Simulation summary

At the mBEEF level, Cs3RbBr4F4 [Amm2, No. 38] (remark: doubtful: it includes the strain energy of another functional's geometry) shows an energy of mixing from RbBrF and CsBrF in the I4/mmm structure of 5.169 meV/atom.